Computed values

| formula | case | method | remark | result |
|---|---|---|---|---|
| a-InGaZnO₄ | Zn atom (with a share of the trapped electrons; neighbours O at 1.99, 2.00 and 2.02 Å; nearest metal Ga at 2.44 Å; 1.86 Å from the defect) at an O vacancy holding one H (charge -1; as H on metal; the missing O was bonded to 3 In and 1 Ga; nearest metals Ga at 1.5 Å, Zn at 1.9 Å, Ga at 2.2 Å, Zn at 3.2 Å and Ga at 3.3 Å) | HSE06 on r2SCAN geometries | such values missed their lab check; a learned potential made the glass; metals trap two of the electrons, and in HSE06 such forms are almost never as stable as charge +1 | electric quadrupole interaction constant C_Q(⁶⁷Zn) -19.9 MHz; EFG asymmetry parameter η 0.44 |
| C-for-Si substitution at the CSL interface of tetragonal MoSi₂(110) and TiN(111) (Ti-terminated) | one solute atom per 0.71 nm², matched at 4:9 surface cells, rotated by 0.1°, TiN strained by 0.9% and 0.6% | r²SCAN | this method missed its lab check; an idealized interface, with no sites tried inside the TiN; the conductor would break within itself first | Rice-Wang embrittlement energy per solute atom, signed negative for embrittlers and positive for cohesion enhancers, solute ending up on the MoSi₂ fracture surface 0.46 eV; change in work of separation per unit area, solute on the MoSi₂ fracture surface 0.10 J/m^2 |